First-principles data

We ran DFT-PBEsol on wurtzite lithium fluoride in P63mc (partner: Li(001)) and found that its interfacial work of adhesion Wa to (001)-oriented lithium, computed with the PBEsol functional is 0.54 J/m².